Q: What does r2SCAN give for Sr3Ca2Pt2 (space group C2/c)?
A: The (ρλ)_max (worst transport axis) is 47.1 ×10⁻¹⁶ Ω m².

Q: What does r²SCAN+U give for BaNiAtO6 (space group C2)?
A: The ΔE_f is -1.2 eV atom⁻¹.

Q: What does r2SCAN give for Ti4Ni3Pd2 (space group #12)?
A: The bulk modulus is 170 GPa.

Q: What does r²SCAN+rVV10 give for Cs3Bi (space group #225)?
A: The Cs 5p orbital occupancy per atom is 6.0, the DOS-weighted average of E − E_VBM over occupied Cs 5p states is -10.17 eV, the Bi 6s orbital occupancy per atom is 1.8, the DOS-weighted average of E − E_VBM over occupied Bi 6s states is -8.95 eV, the Bi 6p orbital occupancy per atom is 4.8 and the DOS-weighted average of E − E_VBM over occupied Bi 6p states is -0.45 eV.